Compound, System, Functional, Remark, Ru 3d5/2 relative binding energy (substrate line set to zero) [eV]
pristine RuAl(110), "surface Ru atom (bonded to 6 Al and 4 Ru, and to 2 C and Ru of the adsorbate; 0.2 Å above the adsorbate-free surface's top heavy atom) beside reacted Ru(EtCp)2 (split into C14H17Ru (on Al and Ru) and H (on Ru)), θ = 1.00 nm⁻²", RPBE ΔSCF on r²SCAN+rVV10 geometries, "its lab check passed, but had no case like this; other products may be lower", 0.46